Al₂Hf₃Ca₃C₂ (space group P4̄m2), -0.5% strain applied along the [110] axis; GGA-PBE; DOS within ~0.2 eV of E_F 0.338 states/eV per atom; strain energy per atom 0.274 meV atom⁻¹; stress along the uniaxial loading direction (positive for tension) -0.826 GPa
SnSiO₄ (space group P2); GGA-PBEsol; density 3.933 g/cm3; mean NN distance 1.716 Å; a 5.752 Å; lattice constant b 4.987 Å; c 9.313 Å; conventional unit cell angle β 91.78 deg